{"compound": "Li₃VS₃Se", "space_group": "R3m", "method": "r2SCAN", "volumetric mass density [g cm⁻³]": 1.927, "average nearest-neighbor distance ⟨dNN⟩ [Å]": 2.272, "mean nearest-neighbour (NN) distance of lithium for a coordination number of 4 [Å]": 2.482}
{"compound": "SrNi₃", "space_group": "R3̄m", "method": "r2SCAN", "volumetric mass density [g cm⁻³]": 7.101, "average nearest-neighbor distance ⟨dNN⟩ [Å]": 2.558, "lattice parameter a [Å]": 5.110, "c [Å]": 24.54, "mean nearest-neighbour (NN) distance of strontium for a coordination number of 16 [Å]": 3.102}
{"compound": "Ba2Ag4Sn3Ge", "space_group": "Amm2", "method": "r2SCAN", "volumetric mass density [g cm⁻³]": 7.252, "average nearest-neighbor distance ⟨dNN⟩ [Å]": 2.893, "lattice parameter a [Å]": 6.786, "b lattice parameter [Å]": 6.799, "c [Å]": 11.27, "mean nearest-neighbour (NN) distance of tin for a coordination number of 5 [Å]": 2.841}
{"compound": "TiAl₄", "space_group": "I4/m", "method": "PBEsol", "volumetric mass density [g cm⁻³]": 3.261, "average nearest-neighbor distance ⟨dNN⟩ [Å]": 2.733, "lattice parameter a [Å]": 6.456, "c [Å]": 3.806, "mean nearest-neighbour (NN) distance of aluminum for a coordination number of 12 [Å]": 2.828}